Relaxed structures from a DFT study of a vacancy of Hf next to interstitial H in HfO2 (P21/c)

They can include metastable forms and reference structures, such as a clean host or a free molecule. Learned potentials proposed many of the starting structures, and made any amorphous part.

A periodic cell (HHf47O96, charge -2, net moment 1 μB), relaxed in HSE06:
144
Lattice="-4.2489 10.3633 -5.2169 4.2489 10.3633 5.2169 11.0918 -5.1816 -5.2374" pbc="T T T"
Hf 7.695 5.437 -8.919
O 6.07 6.395 -8.089
O 6.584 9.135 -7.868
O 6.66 3.832 -7.732
O 8.476 0.865 -7.062
O 3.343 6.048 -7.03
O 8.496 6.001 -7.018
O 8.474 11.201 -7.022
Hf 5.134 10.086 -6.751
Hf 5.138 5.055 -6.738
Hf 7.301 2.379 -6.322
H 8.124 6.577 -6.334
Hf 2.187 7.558 -6.301
O 9.366 8.556 -6.082
O 9.02 -1.703 -6.02
O 9.048 3.432 -6.04
O 3.928 3.483 -6.027
O 3.873 8.637 -6.035
O -1.21 8.662 -6.01
O 10.877 -3.909 -5.393
O 5.738 1.255 -5.353
O 10.869 11.634 -5.358
O 5.738 11.688 -5.367
O 10.851 1.227 -5.348
O 0.593 6.443 -5.337
O 10.873 6.391 -5.33
O 0.631 11.629 -5.34
O 5.544 6.316 -5.195
O 6.276 3.889 -5.125
O 1.086 9.121 -5.101
O 6.091 9.235 -5.061
O 8.067 1.686 -4.445
O 8.089 6.822 -4.403
O 2.882 6.94 -4.399
O -2.174 12.09 -4.417
O 2.936 12.092 -4.421
O 8.056 12.079 -4.446
Hf 4.669 2.828 -4.159
Hf 4.712 7.97 -4.196
Hf 4.666 13.17 -4.154
Hf 9.796 -2.379 -4.104
Hf 9.76 2.804 -4.135
Hf 9.67 7.912 -4.106
Hf -0.469 8.003 -4.119
Hf -0.463 13.172 -4.137
Hf 9.749 13.193 -4.137
Hf 6.885 0.209 -3.692
Hf 11.945 0.167 -3.707
Hf 1.764 5.413 -3.705
Hf 6.853 5.435 -3.742
Hf 11.99 5.4 -3.706
Hf 1.784 10.576 -3.697
Hf 6.851 10.581 -3.733
Hf 11.966 10.577 -3.708
Hf 6.882 15.767 -3.702
O 8.503 -0.947 -3.397
O 3.472 4.317 -3.418
O 8.584 4.278 -3.408
O -1.639 9.504 -3.382
O 3.471 9.491 -3.406
O 8.576 9.487 -3.442
O 8.55 14.638 -3.423
O 3.486 14.691 -3.43
O 5.302 1.333 -2.735
O 10.43 1.378 -2.731
O 0.188 6.518 -2.72
O 5.306 6.532 -2.67
O 10.434 6.509 -2.715
O 0.199 11.699 -2.719
O 5.305 11.7 -2.743
O 10.411 11.694 -2.748
O 5.291 16.879 -2.731
O 5.759 -1.337 -2.496
O 0.661 3.846 -2.526
O 5.778 3.839 -2.512
O 10.917 3.872 -2.51
O 0.687 9.018 -2.488
O 5.799 9.033 -2.486
O 10.894 9.032 -2.504
O 0.703 14.227 -2.523
O 5.777 14.207 -2.51
O 2.503 0.871 -1.822
O 7.63 0.877 -1.82
O 2.493 6.03 -1.794
O 7.612 6.056 -1.805
O 12.749 6.072 -1.831
O 2.501 11.241 -1.804
O 7.62 11.242 -1.815
O 2.494 16.425 -1.809
Hf 4.226 10.144 -1.55
Hf -0.847 15.43 -1.597
Hf 4.223 -0.202 -1.532
Hf -0.897 4.954 -1.532
Hf 4.236 4.968 -1.534
Hf 9.321 4.97 -1.541
Hf -0.851 10.108 -1.504
Hf 9.328 10.149 -1.542
Hf 4.219 15.336 -1.535
Hf 1.333 2.387 -1.103
Hf 6.452 2.367 -1.108
Hf 11.55 2.384 -1.111
Hf 1.335 7.534 -1.068
Hf 6.433 7.559 -1.095
Hf 11.562 7.565 -1.083
Hf 1.301 12.738 -1.093
Hf 6.473 12.756 -1.103
Hf 1.34 17.946 -1.076
O 3.063 3.449 -0.817
O 8.147 3.476 -0.805
O 13.287 3.465 -0.835
O 3.046 8.641 -0.81
O 8.158 8.647 -0.819
O 3.025 13.836 -0.818
O 4.868 6.44 -0.101
O 9.973 6.449 -0.125
O 4.885 11.634 -0.136
O 0.269 3.909 0.061
O 5.362 3.933 0.097
O 10.47 3.943 0.09
O 0.255 9.083 0.123
O 5.349 9.118 0.107
O 10.456 9.11 0.102
O 0.188 14.272 0.084
O 5.351 14.303 0.092
O 0.237 19.492 0.12
O 2.063 6.926 0.821
O 7.181 6.916 0.8
O 12.286 6.896 0.779
O 2.069 12.094 0.792
O 7.191 12.097 0.793
O 2.064 17.272 0.81
Hf 3.777 8.001 1.07
Hf 8.905 7.991 1.074
Hf 3.789 13.173 1.059
Hf 6.024 5.397 1.502
Hf 6.013 10.591 1.503
O 2.643 4.354 1.768
O 2.626 9.515 1.797
O 7.719 9.495 1.794
O 2.59 14.664 1.791
O 4.459 6.544 2.485
O 4.448 11.704 2.467
O 4.928 9.04 2.722
Hf 3.367 10.161 3.692

A periodic cell (HHf47O96, charge -1), relaxed in HSE06:
144
Lattice="-4.2489 10.3633 -5.2169 4.2489 10.3633 5.2169 11.0918 -5.1816 -5.2374" pbc="T T T"
O 6.015 6.642 -7.78
O 6.529 3.746 -7.653
O 6.693 9.106 -7.741
O 8.738 6.401 -7.388
O 8.499 0.921 -7.064
O 8.492 11.292 -7.053
O 3.328 6.04 -7.024
Hf 5.124 4.99 -6.787
Hf 5.085 10.151 -6.769
Hf 7.257 7.588 -6.374
Hf 7.27 2.384 -6.327
Hf 2.207 7.558 -6.32
O 9.002 -1.672 -6.016
O 3.883 3.503 -5.973
O 8.955 3.588 -6.025
O -1.179 8.616 -6.035
O 3.909 8.65 -6.008
O 8.989 8.721 -6.017
O 10.831 -3.796 -5.463
O 10.839 1.276 -5.361
O 10.865 6.421 -5.366
O 5.733 1.259 -5.338
O 0.639 6.436 -5.343
O 5.744 6.443 -5.271
O 0.594 11.621 -5.296
O 5.74 11.622 -5.346
O 10.86 11.587 -5.332
O 6.211 3.926 -5.071
O 1.119 9.104 -5.105
O 6.232 9.093 -5.134
O 8.139 6.741 -4.63
O 8.064 1.711 -4.44
O 2.939 6.884 -4.401
O 2.941 12.069 -4.428
O 8.076 12.067 -4.439
Hf -0.428 7.925 -4.175
Hf 9.758 7.969 -4.181
Hf 9.844 -2.455 -4.123
Hf 4.653 2.805 -4.131
Hf 9.754 2.827 -4.149
Hf 4.665 7.969 -4.132
Hf 4.655 13.172 -4.14
Hf 9.815 13.235 -4.129
Hf -0.465 13.178 -4
H -2.481 9.672 -3.776
Hf 6.9 0.207 -3.701
Hf 11.987 0.241 -3.716
Hf 1.777 5.385 -3.691
Hf 6.862 5.396 -3.703
Hf 11.999 5.391 -3.692
Hf 1.782 10.571 -3.701
Hf 6.897 10.59 -3.722
Hf 11.974 10.574 -3.719
Hf 6.877 15.772 -3.703
O -2.248 12.164 -3.465
O 8.601 -0.893 -3.411
O 8.557 4.275 -3.38
O 8.552 9.409 -3.396
O -1.597 9.466 -3.442
O 3.479 9.474 -3.411
O 3.46 14.66 -3.412
O 8.549 14.671 -3.405
O 3.429 4.236 -3.314
O 10.417 6.51 -2.753
O 5.308 1.329 -2.712
O 10.414 1.365 -2.744
O 0.222 6.504 -2.734
O 5.278 6.483 -2.689
O 10.415 11.641 -2.748
O 0.274 11.687 -2.698
O 5.321 11.683 -2.747
O 5.287 16.883 -2.738
O 5.789 -1.333 -2.499
O 0.645 3.838 -2.51
O 5.763 3.848 -2.465
O 10.891 3.867 -2.512
O 0.629 9.031 -2.499
O 5.793 9.006 -2.516
O 10.901 9.019 -2.512
O 0.662 14.205 -2.472
O 5.771 14.2 -2.505
O 7.652 6.123 -1.872
O 7.62 0.884 -1.816
O 2.482 6.004 -1.76
O 12.741 6.077 -1.835
O 2.539 11.23 -1.81
O 7.634 11.247 -1.835
O 2.499 16.402 -1.808
O 2.467 0.87 -1.743
Hf -0.877 10.152 -1.552
Hf 4.206 -0.207 -1.511
Hf 4.183 4.909 -1.456
Hf -0.928 4.975 -1.509
Hf 9.332 4.974 -1.535
Hf 4.244 10.148 -1.539
Hf 9.341 10.135 -1.54
Hf 4.216 15.335 -1.542
Hf -0.91 15.362 -1.502
Hf 1.215 2.396 -1.173
Hf 6.426 2.373 -1.076
Hf 11.563 2.397 -1.083
Hf 6.429 7.55 -1.088
Hf 1.331 7.559 -1.078
Hf 11.577 7.56 -1.096
Hf 1.343 12.722 -1.076
Hf 6.466 12.748 -1.093
Hf 1.298 17.96 -1.071
O 8.126 3.491 -0.792
O 13.198 3.55 -0.776
O 3.047 8.646 -0.814
O 8.132 8.668 -0.782
O 3.047 13.825 -0.81
O 2.968 3.342 -0.642
O 4.864 6.429 -0.101
O 9.989 6.454 -0.13
O 4.892 11.624 -0.14
O 0.199 19.375 0.018
O 0.275 3.94 0.11
O 5.335 3.922 0.139
O 10.441 3.934 0.105
O 0.235 9.105 0.104
O 5.355 9.11 0.099
O 10.461 9.114 0.105
O 0.241 14.254 0.125
O 5.354 14.295 0.114
O 2.053 6.948 0.8
O 7.188 6.888 0.785
O 12.314 6.894 0.784
O 2.082 12.067 0.79
O 7.193 12.068 0.8
O 2.086 17.253 0.795
Hf 3.784 8.006 1.091
Hf 8.901 8 1.078
Hf 3.781 13.175 1.058
Hf 6.005 5.413 1.539
Hf 6.01 10.572 1.515
O 2.673 4.436 1.788
O 2.614 9.486 1.837
O 7.725 9.501 1.821
O 2.607 14.667 1.811
O 4.452 11.701 2.435
O 4.448 6.553 2.509
O 4.941 9.056 2.69
Hf 3.395 10.152 3.756

A periodic cell (HHf47O96, net moment 1 μB), relaxed in HSE06:
144
Lattice="-4.2489 10.3633 -5.2169 4.2489 10.3633 5.2169 11.0918 -5.1816 -5.2374" pbc="T T T"
Hf 7.627 5.354 -9.042
O 6.193 6.387 -8.052
O 6.613 9.128 -7.821
O 6.689 3.838 -7.734
O 8.49 0.876 -7.052
O 3.387 6.065 -7.034
O 8.487 11.237 -7.044
Hf 5.157 5.046 -6.727
Hf 5.13 10.086 -6.737
Hf 7.3 2.366 -6.319
Hf 2.191 7.553 -6.299
H 8.137 8.58 -6.345
O 9.026 -1.7 -6.001
O 3.919 3.478 -6.031
O 9.047 3.463 -6.033
O 8.311 5.967 -6.012
O 3.871 8.644 -6.014
O 9.054 8.659 -6.044
O -1.257 8.724 -5.937
O 10.853 -3.933 -5.411
O 5.739 1.227 -5.351
O 10.897 6.447 -5.353
O 10.88 11.632 -5.36
O 5.731 11.675 -5.363
O 10.848 1.24 -5.341
O 0.579 6.467 -5.324
O 0.629 11.628 -5.328
O 6.239 3.845 -5.12
O 5.602 6.308 -5.147
O 1.077 9.119 -5.087
O 6.112 9.198 -5.059
O 8.28 6.511 -4.831
O 8.063 12.033 -4.461
O 8.065 1.686 -4.446
O 2.894 6.915 -4.405
O 2.949 12.086 -4.436
O -2.218 12.07 -4.348
Hf 4.626 2.787 -4.167
Hf 4.69 7.967 -4.18
Hf 4.671 13.187 -4.154
Hf 9.816 -2.377 -4.081
Hf 9.745 2.804 -4.134
Hf -0.482 8.03 -4.097
Hf 9.858 8.033 -4.149
Hf -0.486 13.155 -4.122
Hf 9.724 13.156 -4.141
Hf 6.887 0.202 -3.684
Hf 11.949 0.18 -3.699
Hf 6.726 5.315 -3.686
Hf 1.758 5.408 -3.705
Hf 12.001 5.417 -3.71
Hf 1.789 10.584 -3.707
Hf 6.84 10.564 -3.731
Hf 12.008 10.606 -3.703
Hf 6.902 15.76 -3.704
O 8.523 -0.949 -3.385
O 3.467 4.291 -3.398
O 8.54 4.282 -3.42
O 8.533 9.349 -3.42
O 3.461 9.485 -3.403
O 8.579 14.638 -3.41
O 3.466 14.655 -3.39
O -1.699 9.601 -3.257
O 10.422 6.55 -2.772
O 5.3 1.335 -2.727
O 10.425 1.383 -2.731
O 0.191 6.528 -2.718
O 0.169 11.685 -2.7
O 5.309 11.695 -2.747
O 10.411 11.685 -2.748
O 5.317 16.87 -2.732
O 5.273 6.504 -2.641
O 5.76 -1.335 -2.489
O 0.668 3.837 -2.51
O 5.778 3.854 -2.505
O 10.881 3.896 -2.518
O 0.675 9.026 -2.474
O 5.782 9.02 -2.488
O 10.911 9.045 -2.525
O 0.682 14.211 -2.496
O 5.788 14.208 -2.514
O 7.698 6.227 -2.037
O 2.502 0.882 -1.82
O 7.638 0.891 -1.823
O 2.48 6.015 -1.786
O 12.728 6.068 -1.842
O 2.503 11.245 -1.817
O 7.638 11.239 -1.848
O 2.523 16.459 -1.826
Hf 9.319 4.999 -1.571
Hf -0.868 15.396 -1.568
Hf 4.216 -0.206 -1.523
Hf -0.89 4.955 -1.517
Hf 4.196 4.956 -1.5
Hf -0.771 10.103 -1.459
Hf 4.224 10.137 -1.542
Hf 9.322 10.133 -1.535
Hf 4.237 15.344 -1.533
Hf 1.318 2.378 -1.097
Hf 6.454 2.361 -1.092
Hf 11.533 2.384 -1.117
Hf 1.342 7.519 -1.064
Hf 6.434 7.561 -1.099
Hf 11.579 7.571 -1.069
Hf 6.467 12.742 -1.119
Hf 1.359 12.751 -1.101
Hf 1.34 17.932 -1.092
O 3.038 3.43 -0.788
O 13.257 3.468 -0.824
O 8.11 3.557 -0.794
O 3.041 8.639 -0.808
O 8.127 8.689 -0.766
O 3.042 13.856 -0.799
O 4.873 6.437 -0.092
O 9.993 6.448 -0.145
O 4.879 11.63 -0.139
O 0.262 3.904 0.084
O 5.34 3.923 0.11
O 10.47 3.939 0.088
O 0.26 9.105 0.121
O 5.348 9.104 0.109
O 10.462 9.092 0.102
O 0.218 14.3 0.11
O 5.367 14.305 0.094
O 0.204 19.467 0.087
O 7.23 6.825 0.725
O 2.069 6.909 0.807
O 12.321 6.881 0.779
O 7.191 12.049 0.767
O 2.081 12.103 0.796
O 2.062 17.313 0.825
Hf 3.781 7.98 1.072
Hf 8.904 7.983 1.076
Hf 3.807 13.177 1.07
Hf 6.018 5.383 1.509
Hf 6.002 10.571 1.511
O 2.631 4.334 1.795
O 7.686 9.437 1.843
O 2.608 9.5 1.791
O 2.612 14.677 1.803
O 4.453 6.516 2.492
O 4.444 11.691 2.466
O 4.911 9.022 2.716
Hf 3.335 10.142 3.664

A periodic cell (HHf47O96, charge +1), relaxed in HSE06:
144
Lattice="-4.2489 10.3633 -5.2169 4.2489 10.3633 5.2169 11.0918 -5.1816 -5.2374" pbc="T T T"
Hf 7.677 5.429 -8.937
O 6.091 6.383 -8.059
O 6.562 9.113 -7.835
O 6.656 3.813 -7.739
O 8.478 0.886 -7.075
O 3.358 6.048 -7.043
O 8.479 11.137 -6.959
O 8.535 6.101 -6.869
Hf 5.081 4.96 -6.825
Hf 5.116 10.088 -6.739
Hf 7.313 2.374 -6.318
Hf 2.183 7.555 -6.305
O 9.019 -1.692 -6
O 3.898 3.453 -6.045
O 9.034 3.467 -6.006
O 8.202 7.175 -6.042
O 3.854 8.656 -6.002
H 6.312 7.021 -5.867
O -1.219 8.718 -5.947
O 10.87 -3.907 -5.38
O 5.74 1.254 -5.367
O 5.739 11.671 -5.356
O 10.915 11.663 -5.365
O 10.843 1.236 -5.332
O 10.86 6.437 -5.333
O 0.599 6.457 -5.323
O 5.727 6.458 -5.329
O 0.631 11.634 -5.335
O 11.027 9.099 -5.245
O 6.199 3.931 -5.143
O 1.096 9.12 -5.086
O 6.08 9.196 -5.044
O 8.23 6.728 -4.685
O 8.058 1.701 -4.444
O 2.934 6.881 -4.431
O -2.17 12.057 -4.41
O 2.946 12.081 -4.433
O 8.066 12.058 -4.445
Hf 4.63 2.79 -4.171
Hf 9.758 13.164 -4.16
Hf 9.794 -2.379 -4.087
Hf 9.767 2.789 -4.129
Hf -0.462 8.027 -4.087
Hf 4.628 8.044 -4.127
Hf -0.464 13.156 -4.132
Hf 4.669 13.167 -4.148
Hf 9.852 7.938 -4.033
Hf 11.939 0.134 -3.668
Hf 6.883 0.207 -3.688
Hf 6.824 5.321 -3.698
Hf 1.755 5.403 -3.709
Hf 12.022 5.387 -3.695
Hf 1.764 10.594 -3.703
Hf 6.85 10.57 -3.741
Hf 11.995 10.612 -3.712
Hf 6.858 15.765 -3.709
O 8.562 9.381 -3.509
O 8.495 -0.948 -3.385
O 3.466 4.28 -3.406
O 8.564 4.282 -3.405
O 3.442 9.497 -3.375
O 8.55 14.622 -3.432
O 3.48 14.664 -3.402
O -1.669 9.53 -3.291
O 5.314 6.501 -2.751
O 10.411 11.669 -2.765
O 5.3 1.348 -2.734
O 10.457 1.37 -2.721
O 0.196 6.517 -2.709
O 10.452 6.517 -2.714
O 0.193 11.697 -2.708
O 5.302 11.688 -2.737
O 5.295 16.881 -2.732
O 5.76 -1.328 -2.497
O 0.651 3.847 -2.515
O 5.809 3.866 -2.525
O 10.896 3.878 -2.504
O 0.696 9.016 -2.471
O 5.767 9.034 -2.476
O 10.917 9.019 -2.534
O 0.714 14.229 -2.522
O 5.774 14.206 -2.509
O 7.711 6.196 -2
O 2.519 0.903 -1.836
O 7.641 0.901 -1.829
O 2.513 6.049 -1.819
O 12.748 6.053 -1.821
O 7.628 11.221 -1.849
O 2.499 11.259 -1.801
O 2.513 16.467 -1.841
Hf -0.787 15.499 -1.639
Hf 4.225 -0.195 -1.53
Hf -0.893 4.958 -1.518
Hf 4.215 4.963 -1.531
Hf 9.337 4.969 -1.537
Hf -0.796 10.092 -1.464
Hf 4.219 10.154 -1.515
Hf 9.329 10.155 -1.549
Hf 4.222 15.345 -1.526
Hf 1.326 2.383 -1.09
Hf 6.459 2.365 -1.099
Hf 11.553 2.374 -1.099
Hf 1.34 7.508 -1.054
Hf 6.449 7.569 -1.123
Hf 1.331 12.741 -1.107
Hf 6.443 12.729 -1.118
Hf 1.382 17.974 -1.072
Hf 11.592 7.558 -1.05
O 13.297 3.438 -0.845
O 3.025 3.496 -0.761
O 8.118 3.54 -0.786
O 3.031 8.646 -0.791
O 8.145 8.68 -0.81
O 2.991 13.884 -0.782
O 4.891 6.446 -0.137
O 9.983 6.439 -0.128
O 4.857 11.637 -0.125
O 0.264 3.911 0.086
O 5.35 3.93 0.092
O 10.475 3.926 0.089
O 0.267 9.087 0.138
O 5.353 9.113 0.107
O 10.457 9.108 0.087
O 5.345 14.294 0.093
O 0.24 19.511 0.124
O 7.229 6.854 0.718
O 2.096 6.853 0.827
O 12.295 6.883 0.788
O 2.036 12.126 0.806
O 7.189 12.053 0.759
O 2.087 17.286 0.818
Hf 3.783 7.996 1.056
Hf 8.905 7.998 1.068
Hf 3.787 13.179 1.079
Hf 6.058 5.384 1.479
Hf 6.006 10.58 1.516
O 2.633 9.505 1.795
O 7.692 9.452 1.828
O 2.571 14.663 1.806
O 2.574 4.204 1.948
O 4.452 6.512 2.471
O 4.441 11.695 2.479
O 4.926 9.02 2.722
Hf 3.373 10.155 3.698

A periodic cell (HHf47O96, charge +1), relaxed in HSE06:
144
Lattice="-4.2489 10.3633 -5.2169 4.2489 10.3633 5.2169 11.0918 -5.1816 -5.2374" pbc="T T T"
Hf 7.626 5.351 -9.036
O 6.201 6.383 -8.045
O 6.615 9.125 -7.821
O 6.669 3.818 -7.734
O 8.517 0.974 -7.064
O 3.386 6.069 -7.037
O 8.485 11.229 -7.038
Hf 5.144 5.047 -6.732
Hf 5.13 10.078 -6.731
Hf 7.174 2.316 -6.324
Hf 2.192 7.558 -6.302
H 8.136 8.578 -6.341
O 9.012 -1.669 -5.995
O 3.92 3.471 -6.034
O 8.959 3.537 -6.017
O 8.369 5.849 -6.01
O 3.87 8.644 -6.01
O 9.058 8.641 -6.047
O -1.265 8.743 -5.928
O 10.85 -3.924 -5.406
O 10.918 6.478 -5.367
O 10.88 11.641 -5.356
O 5.732 11.671 -5.359
O 5.702 1.206 -5.35
O 10.82 1.273 -5.341
O 0.579 6.477 -5.327
O 0.635 11.633 -5.334
O 6.23 3.831 -5.12
O 5.617 6.305 -5.148
O 1.081 9.123 -5.095
O 6.116 9.19 -5.06
O 8.305 6.441 -4.869
O 8.057 1.683 -4.469
O 8.061 12.033 -4.457
O 2.958 12.093 -4.45
O 2.896 6.915 -4.406
O -2.209 12.054 -4.347
Hf 4.601 2.787 -4.155
Hf 4.692 7.964 -4.179
Hf 9.872 8.043 -4.153
Hf 4.676 13.194 -4.159
Hf 9.817 -2.375 -4.081
Hf 9.764 2.762 -4.088
Hf -0.471 8.026 -4.111
Hf -0.484 13.162 -4.136
Hf 9.717 13.161 -4.148
Hf 6.888 0.193 -3.678
Hf 11.959 0.171 -3.693
Hf 6.707 5.305 -3.682
Hf 1.756 5.413 -3.705
Hf 12.005 5.423 -3.716
Hf 1.818 10.587 -3.73
Hf 6.83 10.563 -3.732
Hf 12.01 10.624 -3.708
Hf 6.902 15.764 -3.711
O 8.542 4.272 -3.474
O 8.522 -0.954 -3.378
O 3.459 4.294 -3.393
O 8.525 9.335 -3.424
O 3.472 9.489 -3.408
O 8.576 14.644 -3.414
O 3.462 14.65 -3.39
O -1.703 9.58 -3.213
O 10.418 6.548 -2.789
O 5.303 1.337 -2.731
O 10.424 1.372 -2.717
O 0.192 6.537 -2.717
O 0.181 11.686 -2.715
O 5.303 11.7 -2.748
O 10.39 11.668 -2.743
O 5.319 16.873 -2.738
O 5.265 6.499 -2.64
O 5.758 -1.332 -2.492
O 0.66 3.845 -2.506
O 5.769 3.854 -2.507
O 10.875 3.886 -2.524
O 0.698 9.031 -2.487
O 5.778 9.018 -2.487
O 10.914 9.05 -2.528
O 0.681 14.21 -2.499
O 5.79 14.213 -2.518
O 7.698 6.219 -2.058
O 2.502 0.891 -1.827
O 7.644 0.894 -1.83
O 2.475 6.017 -1.781
O 12.722 6.073 -1.849
O 7.625 11.229 -1.847
O 2.499 11.25 -1.824
O 2.529 16.471 -1.836
Hf 9.325 5.011 -1.576
Hf -0.866 15.397 -1.565
Hf 4.214 -0.199 -1.527
Hf -0.891 4.967 -1.517
Hf 4.19 4.96 -1.495
Hf 4.226 10.142 -1.539
Hf 9.292 10.104 -1.543
Hf -0.684 10.183 -1.514
Hf 4.243 15.354 -1.541
Hf 1.314 2.377 -1.098
Hf 6.457 2.364 -1.101
Hf 11.537 2.382 -1.105
Hf 1.35 7.524 -1.065
Hf 6.423 7.552 -1.102
Hf 11.581 7.579 -1.069
Hf 6.46 12.743 -1.122
Hf 1.388 12.777 -1.101
Hf 1.34 17.938 -1.096
O 3.031 3.434 -0.784
O 13.254 3.472 -0.823
O 8.117 3.562 -0.819
O 3.032 8.651 -0.803
O 8.116 8.672 -0.769
O 3.048 13.879 -0.785
O 9.993 6.446 -0.156
O 4.862 6.439 -0.089
O 4.87 11.635 -0.137
O 0.26 3.919 0.081
O 5.34 3.927 0.105
O 10.471 3.941 0.082
O 0.207 9.112 0.097
O 5.344 9.101 0.107
O 10.453 9.087 0.099
O 0.223 14.318 0.109
O 5.369 14.312 0.095
O 0.202 19.474 0.088
O 7.23 6.814 0.713
O 2.053 6.917 0.81
O 12.325 6.884 0.773
O 2.086 12.112 0.798
O 7.178 12.052 0.767
O 2.072 17.31 0.807
Hf 3.777 7.982 1.075
Hf 8.897 7.981 1.077
Hf 3.812 13.186 1.08
Hf 6.018 5.385 1.509
Hf 5.995 10.57 1.511
O 2.632 4.334 1.795
O 7.679 9.433 1.842
O 2.597 9.499 1.792
O 2.6 14.686 1.821
O 4.449 6.516 2.495
O 4.44 11.695 2.47
O 4.902 9.027 2.715
Hf 3.332 10.149 3.665

A periodic cell (HHf47O96, net moment 1 μB), relaxed in HSE06:
144
Lattice="-4.2489 10.3633 -5.2169 4.2489 10.3633 5.2169 11.0918 -5.1816 -5.2374" pbc="T T T"
Hf 7.679 5.422 -8.978
O 6.111 6.381 -8.085
O 6.541 9.124 -7.859
O 6.674 3.833 -7.74
O 8.47 0.891 -7.082
O 3.364 6.053 -7.042
O 8.63 6.233 -6.997
O 8.458 11.105 -6.945
Hf 5.104 4.98 -6.815
Hf 5.11 10.087 -6.742
O 8.586 7.476 -6.611
Hf 7.305 2.381 -6.317
Hf 2.186 7.554 -6.3
O 9.012 -1.698 -6.014
O 3.914 3.462 -6.05
O 9.002 3.527 -5.995
O -1.219 8.687 -5.977
O 3.85 8.659 -6
H 6.377 7.061 -5.805
O 10.873 -3.915 -5.4
O 5.743 1.265 -5.368
O 5.733 6.486 -5.362
O 10.891 11.643 -5.36
O 5.74 11.667 -5.354
O 10.836 1.229 -5.34
O 0.599 6.448 -5.325
O 10.84 6.389 -5.311
O 11.006 9.071 -5.267
O 0.628 11.625 -5.336
O 6.211 3.962 -5.132
O 1.086 9.114 -5.087
O 6.078 9.208 -5.049
O 8.066 1.698 -4.452
O 2.935 6.885 -4.426
O -2.167 12.058 -4.428
O 2.932 12.078 -4.408
O 8.046 12.094 -4.428
Hf 4.655 2.811 -4.163
O 8.058 6.865 -4.234
Hf 9.752 13.166 -4.159
Hf 9.785 -2.381 -4.102
Hf 9.77 2.794 -4.121
Hf 9.706 7.852 -4.066
Hf -0.479 8.004 -4.103
Hf 4.649 8.039 -4.128
Hf 4.668 13.148 -4.142
Hf -0.456 13.157 -4.147
Hf 11.932 0.13 -3.678
Hf 6.878 0.206 -3.698
Hf 1.758 5.401 -3.708
Hf 6.9 5.391 -3.679
Hf 11.997 5.386 -3.685
Hf 1.764 10.584 -3.697
Hf 6.86 10.566 -3.734
Hf 11.947 10.573 -3.717
Hf 6.864 15.766 -3.702
O 8.606 9.493 -3.514
O 8.481 -0.958 -3.392
O 3.464 4.291 -3.418
O 8.587 4.263 -3.369
O 3.447 9.493 -3.377
O 8.566 14.639 -3.434
O 3.496 14.686 -3.43
O -1.667 9.509 -3.309
O 10.408 11.69 -2.757
O 5.295 1.325 -2.74
O 10.449 1.37 -2.722
O 0.19 6.511 -2.715
O 5.308 6.507 -2.745
O 10.423 6.505 -2.686
O 0.187 11.689 -2.706
O 5.298 11.684 -2.728
O 5.292 16.876 -2.723
O 5.756 -1.34 -2.497
O 0.642 3.845 -2.524
O 5.779 3.819 -2.51
O 10.918 3.864 -2.501
O 0.697 8.999 -2.474
O 5.774 9.029 -2.474
O 10.903 9.014 -2.534
O 0.711 14.216 -2.533
O 5.777 14.202 -2.505
O 2.506 0.882 -1.83
O 7.628 0.881 -1.831
O 2.508 6.03 -1.813
O 12.741 6.055 -1.822
O 2.477 11.235 -1.782
O 7.613 11.212 -1.818
O 2.494 16.427 -1.818
O 7.571 5.976 -1.725
Hf 9.327 10.146 -1.563
Hf -0.802 15.464 -1.63
Hf 4.224 -0.2 -1.537
Hf 9.327 4.945 -1.497
Hf -0.909 4.958 -1.531
Hf 4.239 4.956 -1.542
Hf -0.777 10.07 -1.476
Hf 4.218 10.151 -1.516
Hf 4.22 15.336 -1.529
Hf 1.328 2.386 -1.105
Hf 6.456 2.359 -1.105
Hf 11.552 2.366 -1.1
Hf 1.347 7.495 -1.053
Hf 6.44 7.55 -1.103
Hf 11.566 7.563 -1.067
Hf 1.3 12.738 -1.089
Hf 6.454 12.735 -1.108
Hf 1.365 17.949 -1.075
O 13.301 3.427 -0.856
O 8.169 8.62 -0.85
O 8.16 3.442 -0.79
O 3.04 3.478 -0.785
O 3.039 8.628 -0.796
O 2.99 13.855 -0.803
O 4.872 6.436 -0.119
O 9.974 6.437 -0.106
O 4.859 11.636 -0.125
O 0.262 3.905 0.073
O 5.359 3.925 0.094
O 10.48 3.926 0.098
O 0.269 9.066 0.134
O 5.347 9.116 0.105
O 10.449 9.112 0.086
O 5.335 14.294 0.091
O 0.237 19.496 0.107
O 2.079 6.868 0.84
O 7.17 6.934 0.809
O 12.29 6.883 0.78
O 2.023 12.123 0.809
O 7.183 12.083 0.778
O 2.066 17.269 0.812
Hf 3.781 7.991 1.062
Hf 8.901 7.991 1.074
Hf 3.775 13.173 1.07
Hf 6.05 5.384 1.485
Hf 6.01 10.587 1.507
O 2.629 9.513 1.784
O 7.714 9.49 1.797
O 2.561 14.664 1.791
O 2.594 4.242 1.889
O 4.44 6.505 2.49
O 4.438 11.696 2.469
O 4.924 9.014 2.713
Hf 3.366 10.151 3.68
